Crystal; Space group; System; Functional; Remark; Calculated energy range of the band gap covered by surface states [eV]; Calculated energy by which filled surface states extend into the bandgap [eV]; Calculated extent of unoccupied surface states into the band gap [eV]
ordered In₀.₅Ga₀.₅P; Pmc2₁, No. 26; -; a search for surface states (r2SCAN); may differ on a face or cut of like energy; 0.11; 0.03; 0.08
Ga3AsSe3; Pmm2; -; a search for surface states (r2SCAN+rVV10); -; 0.00; 0.00; 0.00
Be₂GaPN₄; I4̄2m, No. 121; -; a search for surface states (r2SCAN); -; 1.80; 1.29; 0.51
Sr₃PbSe₄; Pm3̄m, No. 221; face: (1 0 0), atoms: as cut; a search for surface states (r2SCAN+rVV10); -; 0.20; 0.20; 0.00